First-principles data

| crystal | symmetry | functional | remark | result |
|---|---|---|---|---|
| ZrNiSiP | #129 | r2SCAN meta-GGA | - | orbital-resolved DOS at EF for Zr 4d (eV⁻¹ per Zr atom) 0.54; orbital-resolved DOS at EF for Ni 3d (eV⁻¹ per Ni atom) 1.50; orbital-resolved DOS at EF for Si 3p (eV⁻¹ per Si atom) 0.15; orbital-resolved DOS at EF for P 3p (eV⁻¹ per P atom) 0.40 |
| TlPdCl₃ | #221 | r2SCAN meta-GGA | - | number of electrons in occupied 6s states per Tl atom 2.0; DOS-weighted average of E − E_VBM over occupied Tl 6s states -3.70 eV; number of electrons in occupied 6p states per Tl atom 0.7; number of electrons in occupied 4d states per Pd atom 8.7; DOS-weighted average of E − E_VBM over occupied Pd 4d states -2.39 eV; number of electrons in occupied 3p states per Cl atom 5.4 |
| Li3Ca2TaSe6 | C2/m | r2SCAN meta-GGA | - | energy separation ΔE to the next valence band 0.02 eV |
| Pd5Ga2 | Pnma | r2SCAN meta-GGA | metallic, and in good metals electrons carry most of the heat | B/G ratio 2.93; speed of sound (longitudinal) 4.76 km s⁻¹; sound velocity vT (shear mode) 2.30 km s⁻¹; Debye-averaged speed of sound 2.59 km s⁻¹; Debye temp. 315 K; minimum lattice contribution to the thermal conductivity 0.87 W/mK |